Calculated properties

Sr4(CN2)N2 (Pnma), (001) surface by DFT-r2SCAN → surface energy σ 0.56 J m-2
Sr₄Mg₃Ga₅ (P6₃/mmc) by r2SCAN+rVV10 → E_form -0.33 eV per atom
Ruddlesden–Popper SrNd₂Al₂O₇ by DFT-r2SCAN → E_form -3.51 eV per atom
LiCaBi (Pnma) by DFT-r2SCAN → volume 26.0 Å3/atom
CdZnSi2P4 (I-4), Mn on Si's site by r2SCAN, against HSE06's band edges → donor level below the CBM 1.64 eV, defect acceptor level above the valence band edge 0.83 eV, min(E_T − E_V, E_C − E_T) for the deepest defect level 0.83 eV
TaPt3 (P21/m), (100) surface, slab: large by DFT-r2SCAN → ΔE_O* (r2SCAN) -0.58 eV
RbAuTe (Pmma) by DFT-r2SCAN → theoretical energy gap 1.29 eV
Zn2TaN3 (Cmc21) by DFT-r2SCAN → volume 12.6 Å3/atom
silver tetrathioarsenate (Pmn2₁) by DFT-HSE06 → theoretical minimum direct band gap 1.75 eV
MgSnF6 (R-3) by r2SCAN+rVV10 → volume 12.7 Å3/atom
CuGePSe (Pca2₁) by DFT-r2SCAN → G 41 GPa, elastic modulus (E) 105 GPa
Heusler MgNi₂In, (331) facet, no spin by DFT-PBEsol → surface energy σ 1.46 J m-2
CaSi(BO₃)₂ (R-3), (10-14) facet by DFT-r2SCAN → surface energy σ 0.76 J m-2
Ti₈N₅ (P-4m2), (001) facet by DFT-r2SCAN → r²SCAN adsorption energy E_ads of molecularly adsorbed H₂ -0.34 eV
La₄Zn₂O (I4/mmm), (001) facet by DFT-r2SCAN → r²SCAN adsorption energy E_ads of molecularly adsorbed CH₄ -0.16 eV
Sr₂₃CaHf₄O₃₂ (Cmmm) by DFT-r2SCAN → volume 17.2 Å3/atom